Computed values

Formula	Symmetry	Method	Energy of mixing from InAlO3 and ScAlO3 in the R3c structure [meV/atom]
ScInAl2O6	R3	DFT (LDA)	5.081